Computed values

Pr(SO4)Cl in #14 | r2SCAN | hydrostatic bulk modulus: 60.2 GPa
GeAsTe in #52 | r²SCAN+rVV10 shifted to the HSE06 gap | refractive index at long wavelengths: 3.24 | electronic permittivity: 10.5 | refractive index at 589 nm: 3.89 | birefringence at long wavelengths: 0.155 | birefringence at 589 nm: 0.369 | onset of direct absorption at 1 per μm: 1.79 eV
Cr12Al17 in I-43m | r2SCAN (remark: With all its spins parallel, the crystal lies 166 meV per spin above this order in r2SCAN, which is far less than in the model. So its spins don't follow the model, and none of these values can be relied on) | Curie Weiss temperature: -2300 K
Mn3Cr3V2O16 in #1 | HSE06 | computed least direct gap: 1.99 eV
Y3Zn3Sn2 in Cmcm | r2SCAN | formation energy: -0.58 eV/atom
LaCo9Si4 in #140 | r2SCAN | bulk modulus: 191 GPa
Tl2NpO2Cl4 in #12 | r²SCAN+U | formation energy: -1.84 eV/atom
LiMnO(AsO4) in #2 | r²SCAN+U | elastic constant (C45): 8.9 GPa | elastic constant (C46): -3.7 GPa | elastic constant (C56): 9.6 GPa
AgZn2 in Cm | r2SCAN | formation energy: -0.03 eV/atom
C10H10Br4 in #14 | HSE06 | computed band gap: 3.81 eV
Ag2CdF4 in #65 | r²SCAN+SOC | valence spin splitting: 0.00 meV | valence spin splitting coefficient α: 0.00 eV Å | conduction spin splitting: 0.00 meV | conduction spin splitting coefficient α: 0.00 eV Å
Fe8Ir in I4/mmm | r2SCAN | reflectance (450 nm): 51 % | reflectance (550 nm): 53 % | reflectance (633 nm): 56 % | reflectance (650 nm): 56 %
TaPdAl in #107 | r2SCAN | nearest neighbours (Pd–Al): 2.59 Å | nearest neighbours (Ta–Al): 2.80 Å
CaCu2O4 in #53 | r2SCAN | shear modulus: 39.7 GPa | Young's modulus: 104 GPa | Poisson ratio: 0.31 | density: 4.51 g/cm³ | hydrostatic bulk modulus: 82.1 GPa | universal anisotropy index: 2.4
SrCd(OH)2Cl2 in #156 | r²SCAN+rVV10 | electrons per atom (filled shells, Cl 3p): 5.7 | band centre from the valence band top (filled shells, Cl 3p): -1.27 eV
KTiCl4 in #15 | HSE06 | computed band gap: 2.56 eV
Pb2TeSe in #166 | r²SCAN+rVV10 | distance to the next valence band: 0.90 eV
MnAgZn2 in #225 | r2SCAN | colour CIELAB (L*): 75 | colour CIELAB (a*): 16 | colour CIELAB (b*): 14 | colour CIELAB (C*): 21
SrIr2Ge2 in I4/mmm | r2SCAN | absorption of a small sphere in water (400 to 700 nm): 15 μm²/μm³ | absorption of a small sphere in water (700 to 1350 nm): 6.7 μm²/μm³
UNiC2 in #129 | r2SCAN | states at the Fermi level: 0.28 per eV per atom
Cs2KVOF5 in I4mm | r²SCAN+U shifted to the HSE06 gap | refractive index at long wavelengths: 1.57 | electronic permittivity: 2.47 | refractive index at 589 nm: 1.58 | birefringence at long wavelengths: 0.125 | birefringence at 589 nm: 0.136 | Abbe number: 60
Mn2NiN in #194 | r2SCAN | net magnetic moment: 0.00 μB/atom
Ca4Ag2Ge in #166 | r2SCAN | mean Bader basin volume (Ca): 16.7 Å³ | mean Bader basin volume (Ag): 44.6 Å³ | mean Bader basin volume (Ge): 37.1 Å³
Zr5CN4 in #87 | r2SCAN | formation energy: -1.78 eV/atom